1. barium phosphide (Ia3̄): HSE06 calculated band gap Eg 1.64 eV